Formula, Symmetry, System, Functional, Remark, Result, lab value
TaVN2, Pmm2, -, RPBE, doubtful, DOS near EF (about ±0.2 eV) 0.091 states/eV per atom, -
Pr2MoN2O2, P-6m2, at 2.5 GPa, DFT (r2SCAN), -, DOS near EF (about ±0.2 eV) 1.316 states/eV per atom; highest spin magnetic moment among all atomic sites 1.916 μB, -
AgCu5Sb2, Amm2, -, DFT-PBEsol, doubtful: it relaxed to a cell whose proportions differ from the given one's by over 8%, DOS near EF (about ±0.2 eV) 0.251 states/eV per atom, -
FeTi2S4, C2/m, +3% biaxial strain in the (001) plane, DFT (LDA), "doubtful: the average over energy may be far from the value at the Fermi level itself, and can even change the other way", DOS near EF (about ±0.2 eV) 0.543 states/eV per atom, -
FeMnNi2, F-43m, -, DFT-PBEsol, not the ground state; doubtful, DOS near EF (about ±0.2 eV) 0.981 states/eV per atom, -
In, Pm-3m, -, DFT-PBEsol, -, DOS near EF (about ±0.2 eV) 0.531 states/eV per atom; mean Fermi velocity ⟨vF⟩ 13.70 10⁵ m/s; second-order elastic constant C11 89.79 GPa; second-order elastic constant C12 16.85 GPa; second-order elastic constant C44 -5.46 GPa, -
CoCuAl4, P4/mmm, at 2.5 GPa, WC, -, DOS near EF (about ±0.2 eV) 0.501 states/eV per atom, -
Hf2Ti2VN5, I4/mmm, at 8 GPa, DFT-PBEsol, -, DOS near EF (about ±0.2 eV) 0.463 states/eV per atom, -
NaAuHg, P-6m2, -, DFT (r2SCAN), -, DOS near EF (about ±0.2 eV) 0.294 states/eV per atom; mean Fermi velocity ⟨vF⟩ 9.876 10⁵ m/s, -
Ta6CN2, C2/m, -, DFT-PBEsol, -, DOS near EF (about ±0.2 eV) 0.382 states/eV per atom, -
IrNi2AgAl4, P4/mmm, -, DFT-PBE, -, DOS near EF (about ±0.2 eV) 0.425 states/eV per atom, -
NbTiCr2N2, P4mm, -, DFT-PBE, "doubtful: the average over energy may be far from the value at the Fermi level itself, and can even change the other way", DOS near EF (about ±0.2 eV) 0.408 states/eV per atom, -
MoZrN2, P4/mmm, -, PW91, -, DOS near EF (about ±0.2 eV) 0.619 states/eV per atom; mean Fermi velocity ⟨vF⟩ 4.953 10⁵ m/s, -
PdSn, Pnma, -0.5% biaxial strain in the (010) plane, LAK, -, DOS near EF (about ±0.2 eV) 0.216 states/eV per atom, -
WNbS3Se, P3m1, -, DFT (r2SCAN), -, DOS near EF (about ±0.2 eV) 0.439 states/eV per atom, -
high-temperature hexagonal CsCuCl3, P6_3/mmc, -, DFT-PBE, -, DOS near EF (about ±0.2 eV) 0.819 states/eV per atom; spin polarisation in the vicinity of the Fermi level -98.55 %; highest spin magnetic moment among all atomic sites 0.539 μB, "CsCuCl3 (hexagonal, P6122): ordered moment = 0.58 μB (for Cu, 4.2 K)"